When the (311) surface plane of monoclinic Sr₄LaPt₂ in No. 15 is calculated with r²SCAN, the work function is 2.47 eV.
We ran r²SCAN on the (11-3) surface plane of monoclinic Sc₅As₂Te₄ in No. 10 and found that its work function is 4.02 eV.
When the (211) surface plane of CaF2-type PtGa₂ is calculated with r²SCAN, the work function is 4.45 eV.
When the (10-12) surface plane of hexagonal IrO₃ in No. 182 is calculated with r²SCAN, the work function is 6.94 eV.
We ran r²SCAN on the (0001) surface plane of hexagonal LiGa₂ in No. 180 and found that its work function is 3.72 eV.
We ran r²SCAN on the (010) surface of Ta6O in C2/m and found that its work function is 3.60 eV.
We ran PBEsol on the (110) surface of CaCu2Al in Pna21 and found that its work function is 2.90 eV.
We ran r²SCAN on the (0001) surface plane of hexagonal KIrO₂ in No. 194 and found that its work function is 2.00 eV.
When the (110) surface plane of tetragonal Ta₃WOs in No. 107 is calculated with r²SCAN, the work function is 4.70 eV.
We ran r²SCAN on the (10-10) surface plane of MAX-phase Nb₂GaC and found that its work function is 4.07 eV.
When the (110) surface of TiV2W in Fm-3m is calculated with r²SCAN, the work function is 4.24 eV.
When the (11-22) surface plane of hexagonal Zr₅Al₃C in No. 193 is calculated with r²SCAN, the work function is 3.62 eV.